At the LDA (VWN) level, AlMo (I41/amd) shows a D(E) averaged from about 0.4 eV below to about 0.4 eV above EF of 0.370 states/eV per atom.

According to DFT-PBEsol, YSc2InN4 (Cm) has a formation energy per atom of -1.43 eV atom⁻¹.

At the mBEEF level, Ba2ZnAsBi (P21/m) (-1% isotropic strain within the (010) plane) shows a computed Eg (direct) of 0.532 eV.

According to GLLB-SC, SrCaMgPAs (Cmc21) has a computed VBM–CBM gap of 2.63 eV.

According to DFT-PBEsol, Pd7Cu (Fmmm) (remark: without LO-TO splitting) has a highest-frequency Γ mode without LO–TO splitting of 234 1/cm.

According to DFT-PBEsol, Sr3Fe2O4Br2 (I4/mmm) has a D(E) averaged from about 0.4 eV below to about 0.4 eV above EF of 0.378 states/eV per atom, a spin polarization near the Fermi level of -68.68 %, a Voigt–Reuss–Hill shear modulus of 30.47 GPa, a Hill Young's modulus EH of 71.84 GPa, an elastic constant C11 of 144.4 GPa and an elastic constant C12 of 50.49 GPa.

According to r2SCAN+D3(BJ), Ge2S2SeTe (Pm) has a D(E) averaged from about 0.2 eV below to about 0.2 eV above EF of 0.249 states/eV per atom.

According to DFT (LDA), Pt2Cd2SeTe3 (I4/mmm) has a computed VBM–CBM gap of 0.00 eV.